{"compound": "beta-Ga2O3", "space_group": "C2/m, #12", "system": "O_i defect, charge -1, spin 1/2, about Ci symmetry, nucleus: Ga with 6 O at 1.87 to 2.11 Å, 3.43 Å from the atom with the most spin, mean of 2 alike", "method": "r2SCAN on HSE06 geometries", "remark": "this charge is never the stable one; the isotropic part lacks core polarization; in a test radical the isotropic part was over 25% off the all-electron value", "isotropic ⁶⁹Ga hyperfine coupling a [MHz]": -21.7, "axial ⁶⁹Ga hyperfine coupling b (A∥ = a + 2b) [MHz]": 0.93}
{"compound": "wurtzite GaN", "system": "Sb_N defect, charge +1, spin 1/2, about C1 symmetry, nucleus: Ga with 4 N at 1.92 to 1.96 Å, 5.01 Å from the atom with the most spin", "method": "DD-PBE0 on HSE06 geometries", "remark": "the isotropic part lacks core polarization", "isotropic ⁶⁹Ga hyperfine coupling a [MHz]": 13.4, "axial ⁶⁹Ga hyperfine coupling b (A∥ = a + 2b) [MHz]": 4.23}
{"compound": "InGaZnO4", "space_group": "P2/m", "system": "interstitial O, Ga and Zn ordered in rows, charge -1, spin 1/2, about Cs symmetry, nucleus: Ga with 5 O at 1.82 to 2.09 Å, 3.35 Å from the atom with the most spin", "method": "HSE06 hybrid DFT", "remark": "this charge is never the stable one; the state is in doubt; the isotropic part lacks core polarization", "isotropic ⁶⁹Ga hyperfine coupling a [MHz]": -59.9, "axial ⁶⁹Ga hyperfine coupling b (A∥ = a + 2b) [MHz]": 2.67}
{"compound": "cubic GaP", "system": "V_Ga defect, charge 0, spin 3/2, about Td symmetry, nucleus: Ga with 4 P at 2.36 to 2.37 Å, 5.98 Å from the atom with the most spin, mean of 12 alike", "method": "r2SCAN on HSE06 geometries", "remark": "the isotropic part lacks core polarization; in a test radical the isotropic part was over 25% off the all-electron value", "isotropic ⁶⁹Ga hyperfine coupling a [MHz]": 1.98, "axial ⁶⁹Ga hyperfine coupling b (A∥ = a + 2b) [MHz]": 0.70}